Computed values

crystal	space group	system	method	RMS displacement of Na along one axis at 298 K (r2SCAN) [angstrom]
rhombohedral NaAcTe2	R-3m	element: Na	r2SCAN, harmonic	0.181